Computed values

At the r2SCAN with HSE06 band edges level, Sr on Zr's site in SrZr4(PO4)6 (space group R-3) (site 6c at 0 0 0.15) (remark: further charges may be stable) shows an unpaired-spin count for q = -1 of 1 and an unpaired-spin count for q = -2 of 0.00.
According to r2SCAN with HSE06 band edges, a H interstitial defect (Hᵢ) in MnAlSi (space group I4mm, no. 107) has an unpaired-spin count for q = +1 of 0.00 and an unpaired-spin count for q = 0 of 1.
According to r2SCAN with HSE06 band edges, interstitial Cu in Sb2O3 (space group Pccn) has an unpaired-spin count for q = +3 of 0.00, an unpaired-spin count for q = +2 of 1, an unpaired-spin count for q = +1 of 0.00 and an unpaired-spin count for q = -1 of 0.00.
According to r2SCAN with HSE06 band edges, a native Ga interstitial (Gaᵢ) in Ga₃AlN₄ (space group Cm, no. 8) (remark: further charges may be stable) has an unpaired-spin count for q = +3 of 0.00, an unpaired-spin count for q = +2 of 1 and an unpaired-spin count for q = +1 of 0.00.
At the r2SCAN+rVV10 with HSE06 band edges level, Th on K's site in K2ThSeS2 (space group C2/m) (site 2d at 0 0.5 0.5) shows an unpaired-spin count for q = +3 of 0.00, an unpaired-spin count for q = +2 of 1, an unpaired-spin count for q = +1 of 2, an unpaired-spin count for q = 0 of 3 and an unpaired-spin count for q = -1 of 2.
According to r2SCAN+rVV10 with HSE06 band edges, Ni replacing Mg (Ni_Mg) in SrCaMgSbAs (space group Cmc2₁, no. 36) has an unpaired-spin count for q = +1 of 3, an unpaired-spin count for q = 0 of 2 and an unpaired-spin count for q = -1 of 1.
According to r2SCAN with HSE06 band edges, Cl on O's site in GaVO4 (space group C2/m) (site 4i at 0.14 0 1.0) (remark: further charges may be stable) has an unpaired-spin count for q = +1 of 0.00 and an unpaired-spin count for q = 0 of 1.
At the r2SCAN with HSE06 band edges level, a Mg-on-Ca antisite (Mg_Ca) in CaMg₂N₂ (space group P3̄m1, no. 164) shows an unpaired-spin count for q = +1 of 1 and an unpaired-spin count for q = 0 of 0.00.
According to r2SCAN+rVV10 with HSE06 band edges, an As-on-Al antisite (As_Al) in K₃Al₂As₃ (space group P2₁/m, no. 11) (remark: further charges may be stable) has an unpaired-spin count for q = +1 of 1, an unpaired-spin count for q = 0 of 0.00 and an unpaired-spin count for q = -2 of 0.00.
According to r2SCAN with HSE06 band edges, Cr replacing Zn (Cr_Zn) in wurtzite-derived ZnSiN₂ (remark: further charges may be stable) has an unpaired-spin count for q = +2 of 2, an unpaired-spin count for q = +1 of 3, an unpaired-spin count for q = 0 of 4 and an unpaired-spin count for q = -1 of 5.
At the r2SCAN with HSE06 band edges level, the Zn vacancy (V_Zn) in wurtzite ZnSe (space group P6₃mc, no. 186) (remark: further charges may be stable) shows an unpaired-spin count for q = +2 of 0.00, an unpaired-spin count for q = 0 of 0.00, an unpaired-spin count for q = -1 of 1 and an unpaired-spin count for q = -2 of 0.00.
At the r2SCAN+rVV10 with HSE06 band edges level, Mg vacancy in Mg4TeSe2S (space group P-4m2) (site 2g at 0 0.5 0.15) shows an unpaired-spin count for q = -1 of 1 and an unpaired-spin count for q = -2 of 0.00.